compound; space group; system; functional; defect formation enthalpy ΔHf [eV]
AuTeSe; P2/c; neutral Au-on-Se antisite, 24-atom cell, from the pure elements; DFT (r2SCAN); 0.7
Hf2Ta3Mo3C8; No. 1; neutral Ta on the Hf site (site 1 of 2), 32-atom cell, from the pure elements; DFT (r2SCAN); 0.7
YSc5AlN7; No. 8; neutral Sc vacancy (site 2 of 5), 28-atom cell, from the pure elements; SevenNet-0 (machine-learned potential); 8.3
ordered Ga0.625Al0.375P0.25As0.75; No. 6; neutral Ga vacancy (site 2 of 5), 32-atom cell, from the pure elements; PET-OMat-S+D3(BJ) (machine-learned potential); 3.3
MoPd6Zn; No. 123; neutral Mo vacancy, 32-atom cell, from the pure elements; DFT (PBEsol); 1.5
Co5Ni2Ga; No. 38; neutral Co on the Ni site (site 1 of 2), 32-atom cell, from the pure elements; DFT (PBEsol); 0.2
MgCu2SnTe4; P-42m; neutral Cu vacancy, 32-atom cell, from the pure elements; DFT (PBEsol); 0.5
Nb7Au; P4/mmm; neutral B interstitial, 32-atom cell, Au-rich; DFT (PBEsol); 0.6